| compound | case | theory | remark | QCC C_Q for In-115 [MHz] | electric field gradient asymmetry parameter |
|---|---|---|---|---|---|
| InGaZnO₄ in the amorphous phase | In atom (with a share of the trapped electrons; neighbours O at 2.18, 2.19, 2.33, 2.35 and 2.49 Å; nearest metal In at 2.94 Å; 5.32 Å from the defect) at interstitial H (charge -1; as a hydroxyl; nearest metals Zn at 2.3 Å, Ga at 2.4 Å, Zn at 2.6 Å, Ga at 2.7 Å and Zn at 2.7 Å) | LAK on r2SCAN geometries | such values missed their lab check, which had only other elements; a learned potential made the glass; the structure isn't a minimum in HSE06; it may ionize in a larger cell; metals trap two of the electrons, and in HSE06 such forms are almost never as stable as charge +1; includes a lasting rearrangement of the glass | 195 | 0.84 |